Compound & Case & Functional & Remark & Result \\
\hline
amorphous-phase InGaZnO₄ & O atom (neighbours Zn at 1.93 Å (which has 4 O), In at 2.13 Å (5 O), In at 2.13 Å (5 O), Zn at 2.40 Å (6 O); 2.49 Å from the defect) at an O vacancy holding two H (charge +1; as two H on metals; the missing O was bonded to 1 Ga and 3 Zn; nearest metals Zn at 1.8 Å, Zn at 1.9 Å, Zn at 2.6 Å, Ga at 3.1 Å and In at 3.4 Å) & r2SCAN meta-GGA & a learned potential made the glass; the structure isn't a minimum in HSE06; this form is never the stable one in HSE06 & A_iso(¹⁷O) -21.3 MHz; principal ¹⁷O HFCC (smallest in magnitude) -3.2 MHz; principal value of A(¹⁷O) with the second-largest magnitude -3.4 MHz; ¹⁷O HFC tensor principal value of greatest magnitude -57.3 MHz \\
pristine Ru(0001) & reaction Ru(EtCp)2 → C14H17Ru* + H* (by C-H scission; Ru(EtCp)2 = bis(ethylcyclopentadienyl)ruthenium) at a full inhibitor layer of methanethiol (bound by MeSH → CH3S* + ½ H2; 6.3 per nm²), 1.57 nm² cell, gas at 10 Pa & transition-state theory on optB88-vdW//r²SCAN+rVV10 & not checked against measurements; a spectator ligand has slipped on or left its metal; the inhibitors move aside, over an unknown barrier; with estimated vibrations & kB T² d ln k/dT for the reaction from the adsorbed state at 250 °C 3.27 eV; log10 of the rate constant from the adsorbed state in s⁻¹ at 250 °C -18.7; log kb (base 10, backward reaction, s⁻¹) at 250 °C 11.2; log10 of the reactive sticking coefficient at 250 °C -31.5 \\
hydroxyl-terminated monoclinic ZrO₂(1̄11) with 4.5 bridging OH/nm², loaded with 4.5 HCl/nm² & 1.33 nm² cell & r²SCAN+rVV10 & a rebuilt layer, which a real surface needn't reach & broken backbonds per supercell 6 \\
amorphous-phase Ga₂O₃ & O atom (bonded to 3 Ga; 3.53 Å from the defect) at interstitial H (charge -1; as a hydroxyl; nearest metals Ga at 2.0 Å, Ga at 2.5 Å, Ga at 2.5 Å, Ga at 3.1 Å and Ga at 3.7 Å) & HSE06 on r²SCAN geometries & such values missed their lab check; a learned potential made the glass; metals trap two of the electrons, and in HSE06 such forms are almost never as stable as charge +1 & NQCC C_Q for ¹⁷O 4.64 MHz \\
interstitial O₂ molecule in amorphous In-Ga-Zn oxide (In:Ga:Zn = 1:3:6) & charge -2, as a peroxide ion, with O bonded to Zn at 2.15 Å, Zn at 2.15 Å, In at 2.31 Å, and O bonded to Zn at 1.99 Å & r2SCAN meta-GGA & a learned potential made the glass & bond distance R_O–O 1.493 Å; highest local vibrational mode frequency of the defect (harmonic, frozen host) 828 cm⁻¹; average net Bader charge on that O -0.71 e \\
gas-phase dissociative electron attachment e⁻ + SiMe3Br → SiMe2Br⁻ + CH3 & - & ωB97M-V//ωB97X-D3(BJ) & not checked against measurements & 0 K thermochemical threshold energy 2.27 eV \\
monoclinic HfO$_{2}$ & Tc dopant on a Hf site, net spin moment: 3 μB for charge 0, 2 μB for charge -1 & HSE06 hybrid DFT & such values missed their lab check & free-to-bound emission linewidth at 0 K (electron capture in charge state 0) 0.53 eV \\
bare Ag(111) & ordered monolayer of the carboxylic acid C5H10O2 (R-COOH → RCOO* + ½ H2, R = butyl), 4.63 molecules per nm², 1 per cell & optB88-vdW on rev-vdW-DF2 geometries & not checked against measurements; noisy by about 0.05 eV & work function of the bare surface 4.78 eV \\
a-Ta₂O₅ with an OH site density of 4.7 sites/nm² & reaction AcOH → OAc* + H* (by O-H scission; AcOH = acetic acid), 1.27 nm² cell, gas at 10 Pa & transition-state theory on optB88-vdW//r²SCAN+rVV10 & r2SCAN+rVV10 missed its lab check on sticking probabilities; one patch of a glass that a learned potential made; the slab has a lower form; with estimated vibrations & log10 of the rate constant from the adsorbed state in s⁻¹ at 250 °C 9.1 \\
gas-phase reaction ZnMe(tBu) → ZnMe + tBu & - & ωB97M-V//PBE0-D3(BJ) & this method missed its lab check & bond dissociation enthalpy, ΔH_298 248.1 kJ mol⁻¹; ΔG (298 K, 1 bar) 195 kJ mol⁻¹; ΔG (500 K, 1 bar) 158 kJ mol⁻¹; ΔG (700 K, 1 bar) 121 kJ mol⁻¹ \\
isolated neutral Li–Pd atom pair & lowest electronic state found, relative to the separate atoms & scalar-relativistic r²SCAN & not checked against measurements & two-body interaction energy at 0.35 Å separation 818.3 eV; two-body interaction energy at 0.4 Å separation 572.7 eV; two-body interaction energy at 0.45 Å separation 409.9 eV; two-body interaction energy at 0.5 Å separation 300.0 eV; two-body interaction energy at 0.6 Å separation 170.4 eV; two-body interaction energy at 0.7 Å separation 101.9 eV \\
Si & Au substitutional (AuSi), charge +1, spin 1, about Cs symmetry, nucleus: Si with 3 Si at 2.34 to 2.35 Å and 1 Au at 2.44 Å, 2.44 Å from the atom with the most spin & PBEsol on HSE06 geometries & the ground state is unsure; the isotropic part lacks core polarization & ²⁹Si isotropic hyperfine coupling constant -32.3 MHz; ²⁹Si anisotropic HFCC A_aniso (A∥ = A_iso + 2A_aniso) -12.6 MHz \\
rock salt Al0.67Sc0.33N with Be on 12.5% of the cation sites and compensating vacancies on 4.17% of the N sites & stress-free, one quasi-random Al26Sc16Be6N46 cell & HSE06 on r²SCAN+rVV10 geometries & this method missed its lab check & computed energy gap (counting any defect levels) 2.73 eV \\
gaseous PdI & name: palladium monoiodide & CCSD(T)//ωB97X-D3(BJ) & not checked against measurements; includes a large, rough spin-orbit shift; a ground state's spin is unsure & adiabatic ionisation potential (AIP) 8.67 eV \\
solution equilibrium [Ga(H₂O)₆]^3+ + C₆H₅O₃^- <=> [Ga(C₆H₅O₃)(H₂O)₄]^2+ + 2 H₂O with water as the solvent & ligand, in any protonation state: maltolate & ωB97M-V/C-PCM//B3LYP-D4 with no outer waters & the same calculation in ωB97M-V/SMD missed its lab check & log10 of the association constant at 25 °C 37.4 \\
an isolated pair of neutral Cr and Os atoms & lowest electronic state found, head-on collision, by centre-of-mass energy & scalar-relativistic Hartree-Fock & not checked against measurements; lacks spin-orbit coupling, which matters here & r_min at 3 eV 1.964 Å; r_min at 10 eV 1.598 Å; r_min at 30 eV 1.315 Å; r_min at 100 eV 1.061 Å \\